Simulation summary

a single Cr atom adsorbed on clean GaN(10-10) was studied in transition-state theory on PBEsol with r2SCAN+rVV10's prefactor (remark: the same calculation in r2SCAN+rVV10 missed its lab check on barriers; the adatom is metastable, as it's lower once it enters or rearranges the surface; assumes that the spin changes freely along the path), where its k_hop,2 per path, second-easiest direction (T = 25 °C) equals 7e-11 s⁻¹, its k_hop,2 per path, second-easiest direction (T = 100 °C) equals 3.1e-06 s⁻¹, its k_hop,2 per path, second-easiest direction (T = 250 °C) equals 0.60 s⁻¹ and its k_hop,2 per path, second-easiest direction (T = 400 °C) equals 510 s⁻¹.
Within transition-state theory on r2SCAN+rVV10, a lone Ru adatom on two epitaxial Rh monolayers strained to the in-plane lattice of the underlying Cu(111) (remark: not checked against measurements; a lower site may have been missed; the adatom is metastable, as it's lower once it enters or rearranges the surface; a lower route may have been missed; the adatom is partly embedded, or the surface buckles under it; probably depends on the cell's size; functionals disagree on its spin; the slab's magnetism may be an artefact; the added element's arrangement is assumed; the prefactor is assumed, and may be tenfold off) is found to have a k_hop,2 per path, second-easiest direction (T = 25 °C) of 1.4e+06 s⁻¹, a k_hop,2 per path, second-easiest direction (T = 100 °C) of 3.7e+07 s⁻¹, a k_hop,2 per path, second-easiest direction (T = 250 °C) of 1.7e+09 s⁻¹ and a k_hop,2 per path, second-easiest direction (T = 400 °C) of 1.6e+10 s⁻¹.